Computed values

ωB97X-D3(BJ) gives the gas-phase proton-transfer reaction ReF6 + CH3OH → Re(CH3O)F5 + HF a reacting Re-F bond length in reactant 1 of 1.82 Å, a Re–F Mayer bond order in the first reactant (reacting bond) of 1.07, a Hirshfeld charge of Re in the first reactant of 0.92 e, a reacting H-O bond distance in reactant 2 of 0.96 Å and a Mayer bond index for the H-O bond that reacts in the second reactant of 0.98. ωB97X-D3(BJ) predicts that the gas-phase proton-transfer reaction ReF6 + H2O2 → Re(OOH)F5 + HF has a reacting Re-F bond length in reactant 1 of 1.82 Å, a Re–F Mayer bond order in the first reactant (reacting bond) of 1.07, a Hirshfeld charge of Re in the first reactant of 0.92 e, a reacting H-O bond distance in reactant 2 of 0.97 Å and a Mayer bond index for the H-O bond that reacts in the second reactant of 0.98.